Formula & Symmetry & Case & Functional & Remark & Result \\
\hline
Ba3 Ge1 S4 & P4/mmm & - & rSCAN & - & m_h* (harmonic average over directions) 0.388 m₀; optical transition energy (median) 4.147 eV \\
S3 Se1 Ti1 W1 & R3m & - & r2SCAN+D3(BJ) & - & elastic constant C33 49.95 GPa; elastic constant C44 12.66 GPa; Poisson's ratio (Hill) 0.246 \\
In1 Se2 & P1 & - & DD-r2SCANH & - & theoretical bandgap 1.48 eV \\
Ca1 Sc1 Sn6 & P4/mmm & - & DFT-PBEsol & - & volume 24.7 Å^3/atom \\
Cu2 F6 Rh1 & R-3 & - & rVV10 & - & ΔE_f -1.48 eV atom⁻¹ \\
Pd2 Pt7 & P-62m & - & DFT-PBEsol & - & volume 15.1 Å^3/atom \\
Al3 Cu3 Ir2 & P3m1 & (0001) in-plane biaxial strain of +0.5% & AM05+SOC & - & theoretical bandgap 0.00 eV \\
Nb6AgAu3 & Amm2 & - & HSEsol+SOC & - & theoretical bandgap 0.00 eV \\
Co3 Nb2 Pt1 & R-3m & -1% uniaxial strain parallel to [1-100] & MACE-MPA-0 (machine-learned potential) & - & total energy per atom referenced to zero strain 0.972 meV/atom; σ (uniaxial, tension positive) -2.248 GPa \\
Co1 In4 & Im-3m & - & MS0 & - & volume 22.7 Å^3/atom \\
Cu1 Ir3 Pt4 & P4/mmm & at the lattice parameters of Co3Pt4Cu & DFT-PBEsol & - & B_0 464 GPa \\
Al4 As3 Ga4 P5 & P3m1 & - & DFT-PBEsol & - & theoretical min. direct gap 0.938 eV \\
Au2 Cd1 Ge1 S3 Te1 & Cm & - & DFT-HSE06 & - & ρ 6.618 g/cm³; average distance from each atom to its closest neighbor 2.360 Å; lattice parameter along the a axis 8.496 Å; cell length b 8.043 Å; lattice parameter c 7.223 Å; β angle of the conventional unit cell 125.3 degrees \\
Cl3 Co1 Na1 & Cmc2_1 & - & DFT-PBEsol & - & magnetic moment per atom 0.60 μB/atom \\
Sr2P2O5 & Immm & - & MACE-MPA-0 (machine-learned potential) & doubtful: it relaxed to a cell whose proportions differ from the given one's by over 8%; without LO-TO splitting & highest Γ-point phonon frequency 895 cm-1 \\
Ge1 Se2 Sn1 & C2/m & +2% uniaxial strain parallel to [0001] & DFT-r2SCAN & - & longest Sn bond length in the first coordination shell 2.990 Å; average lateral strain -0.617 % \\